Computed values

crystal & symmetry & case & method & remark & result \\
\hline
CaOF & C2/m & O-site N ($\mathrm{N_{O}}$), with 12.5% nitrogen & HSE06 hybrid DFT & - & calculated largest energy gap near the Fermi level 2.527 eV; calculated ε(lowest unoccupied) − ε(highest occupied) 2.527 eV; total magnetization of the cell 1 μ_B; maximum atom-resolved spin moment 0.380 μ_B \\
V$_5$Ru$_3$ & Cmmm & - & r2SCAN meta-GGA & - & cell length a 5.962 Å; b 8.440 Å; c-axis lattice parameter 4.216 Å; theoretical density 8.733 g/cc; ⟨d$_{NN}$⟩ 2.572 Å; mean separation ⟨d⟩ between vanadium and its 8 closest neighbors 2.581 Å \\
ScBi2SbTe6 & Pm & sheet, 1 layer & r²SCAN+D3(BJ) & doubtful & VBM depth below vacuum 5.51 eV \\
(10-10) hexagonal InPd₂Ce surface & P6₃/mmc & 4.0 Å film & r2SCAN meta-GGA & - & N(E) within ~0.2 eV of E$_F$ 0.778 states/eV per atom; spin polarization near the Fermi level 14.77 %; maximum atom-resolved spin moment 1.056 μ_B \\
Mg$_4$ZrNb$_3$N$_8$ & R$\bar{3}$m & neutral native N interstitial ($\mathrm{N_{i}}$), calculated in a cell of 32 atoms & r²SCAN+SOC & - & N(E) within ~0.4 eV of E$_F$ 0.259 states/eV per atom \\
CdHgSSe & Pm & Cd-site Bi ($\mathrm{Bi_{Cd}}$) (site 1 of 2), 1/8 substitution & r2SCAN meta-GGA & doubtful & ΔE$_{sub}$ 2.02 eV \\
Rh2NiZn3 & P-3m1 & - & BEEF-vdW & - & N(E) within ~0.4 eV of E$_F$ 0.522 states/eV per atom \\
kotulskite (PdTe) & - & Pd-site Si ($\mathrm{Si_{Pd}}$), 1/16 substitution & SG4 & - & N(E) within ~0.4 eV of E$_F$ 0.540 states/eV per atom \\
NbSe2Br2 & C2/m & - & MS1 & - & CBM effective mass 1.28 m0 \\
CuAl$_8$ & I4/mmm & - & HSE06 hybrid DFT & doubtful: it includes the strain energy of another functional's geometry & ΔE$_f$ -0.02 eV per atom \\
Sc2InSe & R-3m & (11-20) surface, 7.3 Å film & SevenNet-0 (machine-learned potential) & - & E$_{surf}$ 0.89 J/m² \\
Hf$_5$MoN$_6$(10$\bar{1}$0) & P$\bar{6}$2m & t$_{film}$ = 4.6 Å & DFT (PBEsol) & - & WF 3.76 eV \\
Cd$_3$Hg$_2$SeTe$_4$ & Imm2 & - & DFT (PBEsol) & - & bulk elastic modulus 43 GPa \\
Li2NbO3 & C2/m & - & HSE06 hybrid DFT & - & calculated E$_g$ (direct) 2.157 eV \\
In4GeS3 & Pmmn & (001) surface, 8.5 Å film & HSE06 hybrid DFT & doubtful: it includes the strain energy of another functional's geometry & E$_{surf}$ 0.28 J/m² \\
CoCu$_3$Al$_6$(11$\bar{2}$0) & P3m1 & t$_{film}$ = 6.1 Å & DFT (PBEsol) & - & E$_{surf}$ 1.52 J/m² \\